Task: estimate the HSE06 result for NaLi2SbBr6 (space group No. 148) (on the lattice of NaLi2AsBr6).
Answer: calculated energy band gap 3.78 eV

Task: estimate the PBEsol result for Ba2SrLa4O9 (space group No. 146).
Answer: elastic constant C33 159.9 GPa, elastic constant C44 23.03 GPa, maximum zone-centre vibrational frequency of the computational cell 603.7 cm^-1, energy of mixing ΔE_mix (reference states: Ba3La4O9 and Sr3La4O9, both in space group R3) -1.434 meV atom⁻¹, Voigt-Reuss-Hill Poisson ratio ν_VRH 0.354 and polycrystalline longitudinal sound velocity 4.853 km s⁻¹

Task: estimate the PET-OMAD-S (machine-learned potential) result for GaAlPN (space group No. 115) (remark: without LO-TO splitting).
Answer: highest-frequency Γ mode without LO–TO splitting 557 cm^-1

Q: What does HSE06 give for Mg2AuRh (space group No. 225)?
A: The density of states within about 0.2 eV of the Fermi energy is 0.413 states/eV per atom and the average vF is 7.025 10⁵ m/s.

Q: What does r2SCAN give for Fe2Al3 (space group P-3m1)?
A: The total magnetic moment per atom is 0.00 μ_B/atom.

Task: estimate the PBEsol result for Cd2Hg3STe4 (space group R3m).
Answer: G_VRH 14.08 GPa, Young's modulus E in the Hill approximation 38.16 GPa, elastic constant C11 66.49 GPa, elastic constant C12 34.31 GPa, elastic constant C13 30.27 GPa and elastic constant C33 72.53 GPa

Q: What does PBEsol give for RbGeH3 (space group R3m) (remark: without LO-TO splitting)?
A: The highest-frequency Γ mode without LO–TO splitting is 1605 cm^-1.

Q: What does vdW-DF give for full-Heusler NbFe2Al (+1% biaxial strain in the (110) plane)?
A: The strain energy is 2.986 meV atom⁻¹ and the ⟨σ∥⟩ (tension positive) is 3.558 GPa.

Q: What does PET-OMat-S (machine-learned potential) give for TiSi3C4 (space group No. 156) (remark: without LO-TO splitting)?
A: The highest-frequency Γ mode without LO–TO splitting is 835 cm^-1.

Task: estimate the r2SCAN+SOC result for Zr4TiZn (space group P4/mmm).
Answer: density of states within about 0.2 eV of the Fermi energy 1.214 states/eV per atom

Task: estimate the AM05 result for Ag3TaSe4 (space group No. 215).
Answer: electron band mass 0.48 m_0

Q: What does QSGW give for CaPdTe (space group No. 216)?
A: The calculated Eg^dir is 0.901 eV.